Computed values

antipolar o-phase of HfO2 with space group P 2_1/b 2_1/c 2_1/a (Pbca), coherent with the (101) plane of the polar phase at +2% biaxial strain, in its own most stable orientation
functional: r2SCAN
remark: not checked against measurements
shortest cell edge in the pseudocubic setting: 5.041 Å
intermediate pseudocubic lattice parameter: 5.130 Å
pseudocubic long-axis length: 5.264 Å

molybdenum adatom on niobium (100)
functional: r2SCAN+rVV10
remark: this method missed its lab check on barriers
ΔE_hop, easy direction: 1.219 eV

bare NiSi(010), in the setting Pnma, whose b is the shortest axis, surface Ni atom (bonded to 4 Si, and to C and In of the adsorbate; 0.4 Å above the adsorbate-free surface's top heavy atom) beside intact adsorbed InMe3, coverage 0.89 per nm²
functional: PBEsol ΔSCF on r2SCAN+rVV10 geometries
remark: its lab check passed, but had no case like this; the thin slab distorts; the surface is metastable, as it has a lower form; partly dissociated, with a bond stretched by over 18%; at best metastable, as a reacted form is lower
XPS chemical shift of Ni 2p3/2 from the substrate component: -0.53 eV

clean (110) facet of W, reaction Ru(PhEt)(Et-chd) → C16H21Ru* + H* (by C-H scission; Ru(PhEt)(Et-chd) = (1-ethyl-1,4-cyclohexadiene)(ethylbenzene)ruthenium), in-plane cell area 1.13 nm², pressure of the gas 10 Pa
functional: transition-state theory on rev-vdW-DF2//r2SCAN+rVV10
remark: this method missed its lab check on sticking probabilities; crowded by its periodic images; the adsorbed molecule has a nearly broken bond
log10 of the net rate per site in s⁻¹ at 150 °C, ignoring competing reactions: 4.2
log10 of the net rate per site in s⁻¹ at 250 °C, ignoring competing reactions: 4.1
log10 of the net rate per site in s⁻¹ at 350 °C, ignoring competing reactions: 4.1
log10 of the net rate per site in s⁻¹ at 450 °C, ignoring competing reactions: 4.0

[Zn(C3H2O4)(H2O)4] = [Zn(C3H2O4)(OH)(H2O)3]⁻ + H⁺ in aqueous solution, ligand, in any protonation state: malonate
functional: LC-ωPBE-D3(BJ)/SMD//B3LYP-D4 with no outer waters and a literature proton hydration energy
remark: the same calculation in ωB97M-V/SMD missed its lab check; the method's mean absolute error on like measurements is 4.1 log units
acidity constant pK_a at 25 °C: 14.3

(N2)_i in amorphous In–Ga–Zn–O (In:Ga:Zn = 3:1:2), 0 charge state, N2 molecule, neither N coordinated to a metal cation
functional: r2SCAN
remark: a learned potential made the glass
N–N bond distance: 1.093 Å
maximum harmonic wavenumber ν̃_max of the defect atoms, host held fixed: 2413 cm-1
average Bader effective charge of the N in question: -0.02 e

diffusion of the Si vacancy along the coincidence interface of tetragonal WSi2(110) with Ta-terminated WC-type TaN(0001), surface cell ratio 4:9, misorientation 0.2°, ε1 = 3.1% and ε2 = 2.3% in TaN
functional: r2SCAN
remark: this method missed its lab check; an idealized interface
defect formation energy at the boundary minus that of the same defect in bulk WSi2: -1.40 eV

gas-phase reaction Sb(OSiMe3)3 → Sb(OSiMe3)2 + OSiMe3
functional: a collision-limit estimate on PBE0-D3(BJ)
remark: not checked against measurements
upper limit of log10 k∞ (k∞ in s⁻¹) at 200 °C: -21.8
upper limit of log10 k∞ (k∞ in s⁻¹) at 300 °C: -14.3
upper limit of log10 k∞ (k∞ in s⁻¹) at 400 °C: -9.0

thermal ALD cycle RuH2(PF3)4 → Al(N(CH3)2)3 → H2 for RuAl on the Al-terminated (100) face of RuAl, doses: 10 Pa for 2 s then 100 Pa for 10 s then 100 Pa for 10 s, with 5 s purges
functional: a mean-field microkinetic model on r2SCAN+rVV10//rev-vdW-DF2 (worse than guessing on published processes)
remark: this model missed its lab check; growth from the precursor alone may be false; no growth of RuAl, with solid C favoured; that may be false, as this functional puts deposition too far uphill
net Al deposition per ALD cycle at 100 °C: 0.00 atoms/nm²
net Ru deposition per ALD cycle at 100 °C: 0.00 atoms/nm²
net Al deposition per ALD cycle at 200 °C: 0.00 atoms/nm²
net Ru deposition per ALD cycle at 200 °C: 0.00 atoms/nm²

fluorite CoSi2 Σ11 (113)[1-10] symmetric tilt boundary with Co replacing Si, 1.07 solute atoms/nm²
functional: r2SCAN
remark: the functionals differ on the solute's moment
magnetic moment of the Co impurity: 0.81 μB

zinc-blende GaP in F-43m, Sb on Ga's site
functional: r2SCAN
closest antimony–phosphorus distance, charge state 0: 2.55 Å
Sb dopant offset from the lattice site at q = 0: 0.62 Å
closest antimony–phosphorus distance, charge state -1: 2.57 Å
Sb dopant offset from the lattice site at q = -1: 0.79 Å

cyclo[CH2CH2CH2CH2CH] adsorbed on Al/Rh-terminated RhAl(110)
functional: rev-vdW-DF2
remark: this method missed its lab check
reaction energy of formation from gaseous CH4 and gaseous H2: 3.76 eV

the gas-phase ligand exchange ScCl3 + AlH3 → ScHCl2 + AlH2Cl
functional: PBE0-D3(BJ)//ωB97X-D3(BJ)
remark: not checked against measurements
ΔH of reaction at 298 K: 58.9 kJ mol⁻¹

thermal ALD of Mo on Mo(321) from MoCp(CO)2(NO), then O3, then H2, doses: 10 Pa for 2 s then 100 Pa for 10 s then 100 Pa for 10 s, with 5 s purges
functional: a mean-field microkinetic model on r2SCAN+rVV10//rev-vdW-DF2 (worse than guessing on published processes)
remark: this model missed its lab check; every site acts as a step edge in the model; the model has no sink for the precursor's carbon, so any that stays limits growth; saturation is unsure, as dense layers rebuild the surface; self-limited growth
net Mo deposition per ALD cycle at 400 °C: 5.2 atoms/nm²

second intermediate (INT2) in Si-N bond cleavage by H2PO4⁻(aq) in silicon nitride represented by the cluster Si(NH2)3-NH2, 3 further explicit waters, etchant at 1 mol/L, associative path; at this point: adduct
functional: B3LYP-D4/C-PCM
internuclear distance of the scissile Si–N bond to the leaving group: 2.067 Å
length of the new Si-O bond: 1.768 Å
angle of the new bond relative to the bond to the leaving group: 178 degrees

an O vacancy near the interface of monoclinic HfO2(001) on amorphous SiO2, 1.7 Å into the monoclinic HfO2 from interface 2, at a site bonded to 3 Hf, Fermi level at the VBM of monoclinic HfO2, against O2 molecules
functional: HSE06
remark: one site in one model; not checked against measurements
ΔH_f (q = +1): 2.54 eV
ΔH_f (q = 0): 6.68 eV
ΔH_f (q = -1): 12.26 eV
ΔH_f (q = -2): 17.80 eV

the first transition state in the aqueous cleavage of the Si-O bond of Si(OH)2-O in the ring Si(OH)2O(Si(OH)2O) (a cluster model of strained SiO2) by water, 3 further explicit waters, in pure water, associative path; at this point: Si-O forms
functional: B3LYP-D4/C-PCM
internuclear distance of the scissile Si–O bond to the leaving group: 1.704 Å
imaginary frequency (absolute value): 37 cm-1
bond-forming Si–O distance: 2.647 Å
bond angle between the attacking and departing groups: 167 degrees

V_O near the interface of orthorhombic Hf0.5Zr0.5O2 with its (100) face on amorphous SiO2, interface 1 + 4.5 Å into o-Hf0.5Zr0.5O2, 2 hafnium + 1 zirconium neighbours
functional: HSE06
remark: one site in one model; this method missed its lab check
vertical level above valence band of orthorhombic Hf0.5Zr0.5O2 (charge +1 to 0): 5.12 eV
E(q = 0, geometry of q = +1) − E(q = 0, relaxed geometry): 0.92 eV
vertical level above valence band of orthorhombic Hf0.5Zr0.5O2 (charge 0 to +1): 3.19 eV
E(q = +1, geometry of q = 0) − E(q = +1, relaxed geometry): 1.01 eV
mass-weighted displacement ΔQ between charge states +1 and 0: 3.6 amu^½ Å

uncovered (111) face of copper, B atom (bonded to 3 H, and to 3 Cu of the surface) of intact adsorbed BH3, adsorption density 1.14 nm⁻²
functional: r2SCAN+rVV10
internuclear distance of the boron-hydrogen bond: 1.24 Å
distance from adsorbate B to the bonded surface Cu atom: 2.11 Å
height above the topmost non-hydrogen atom of the adsorbate-free surface: 1.6 Å

polar Pca2₁ phase of ZrO2 with 3.12 cat.% Mg and compensating vacancies on 1.56% of O sites, Zr31MgO63 SQS supercell, one configuration, matched to the polar phase's (001) plane at 0% biaxial strain, own lowest-energy orientation
functional: r2SCAN+rVV10
remark: not checked against measurements
shortest cell edge in the pseudocubic setting: 5.059 Å
intermediate pseudocubic lattice parameter: 5.094 Å
pseudocubic long-axis length: 5.261 Å

gas-phase reaction Ti(MeCp)(OiPr)3 → Ti(MeCp)(OiPr)2 + OiPr
functional: PBE0-D3(BJ)
remark: not checked against measurements
bond dissociation energy at 298 K (as an enthalpy): 346.4 kJ mol⁻¹
reaction entropy ΔS_r (298 K, 1 bar): 194 J/(mol K)

reaction VF(g) → V(g) + F(g)
functional: r2SCAN-D4//ωB97X-D3(BJ)
remark: not checked against measurements; a ground state's spin is unsure
BDE(0 K): 6.23 eV

clean (0001) facet of Ru, reaction RuO4 → RuO3* + O* at a full inhibitor layer of butanal (bound by butanal → C4H7O* + ½ H2; 3.8 per nm²), surface cell area 1.57 nm²
functional: r2SCAN+rVV10
remark: not checked against measurements; the inhibitors move aside, over an unknown barrier; the top may be a constrained point on the way into the layer
energy of the transition state with respect to the separated reactants: -0.60 eV
ΔE‡ shift of the TS level by the inhibitor (inhibited − uninhibited, best site on each): 4.66 eV

neutral Mg atom interacting with a neutral Zn atom in vacuum, most stable electronic state found
functional: scalar-relativistic r2SCAN
highest occupied molecular orbital energy at a separation of 1.8 Å: -3.84 eV
highest occupied molecular orbital energy at a separation of 2 Å: -3.91 eV
highest occupied molecular orbital energy at a separation of 2.2 Å: -4.01 eV
highest occupied molecular orbital energy at a separation of 2.4 Å: -4.12 eV
highest occupied molecular orbital energy at a separation of 2.6 Å: -4.23 eV
highest occupied molecular orbital energy at a separation of 2.8 Å: -4.34 eV

gas-phase DEA reaction CuCl(NH2) + e⁻ → Cu(NH2) + Cl⁻
functional: r2SCAN-D4//ωB97X-D3(BJ)
remark: not checked against measurements; the double hybrid and the other functionals disagree
thermochemical threshold at 0 K: 0.43 eV

an isolated pair of neutral Fe and Cd atoms, lowest electronic state found, relative to the separate atoms
functional: scalar-relativistic PBE0
remark: not checked against measurements
interaction energy at a separation of 0.7 Å: 585.6 eV
interaction energy at a separation of 0.8 Å: 348.9 eV
interaction energy at a separation of 0.9 Å: 219.6 eV
interaction energy at a separation of 1 Å: 142.8 eV
interaction energy at a separation of 1.1 Å: 93.68 eV
interaction energy at a separation of 1.2 Å: 62.25 eV

gaseous MoCl4(OtBu), name: (tert-butoxo)tetrachloromolybdenum
functional: ωB97M-V//ωB97X-D3(BJ)
ΔE_relax (cation, neutral geometry → rearranged cation geometry): -0.70 eV

the gas-phase dissociative electron attachment e⁻ + PH2(SMe) → PH(SMe)⁻ + H
functional: ωB97M-V//ωB97X-D3(BJ)
remark: not checked against measurements
thermochemical threshold at 0 K: 1.85 eV

InGaZnO4 (indium gallium zinc oxide) in P2/m, monoclinic, F at the O position, Ga and Zn ordered in rows, charge +1, Cs symmetry, atom: the defect's F, with 1 Zn and 3 In as neighbours
functional: r2SCAN
on-site force constant along the stiffest axis (all other atoms fixed): 8.33 eV/Å²
self-force constant along the middle principal axis with the rest of the lattice frozen: 5.00 eV/Å²
self-force constant along the softest principal axis with the rest of the lattice frozen: 4.26 eV/Å²

gaseous Si(NEt2)2⁺, doublet, cation of: bis(diethylamido)silicon
functional: ωB97X-D3(BJ)
zero-point energy: 7.683 eV

α-aluminium oxide, P at the Al position, charge +2, C3 symmetry, atom: the defect's P, with 6 O as neighbours
functional: HSE06 at r2SCAN's lattice
largest wavenumber from the one-atom partial Hessian (rest of the lattice frozen): 580 cm-1

OH-terminated α-cristobalite SiO2(101) with 4.9 single Si-OH groups per nm², band of the antisymmetric deformation of CH3 bonded to C (2 modes per cell) at the reacting site after the step O-H* + Ru(EtCp)(dmpd) → O-Ru(EtCp)* + Hdmpd (dmpd = 2,4-dimethylpentadienyl), 1.6 nm² surface cell
functional: PBEsol
remark: not checked against measurements; the product may have lower forms; rough, from few k-points
integrated IR absorption intensity per cell, summed over both in-plane polarisations: 10 km/mol